First-principles data

| Crystal | Symmetry | System | Theory | Density of states within about 0.2 eV of the Fermi level [states/eV per atom] |
|---|---|---|---|---|
| SnPtS2Te2 | P2/m | +1.5% biaxial strain in the (001) plane, other dimensions held | optB86b-vdW | 0.217 |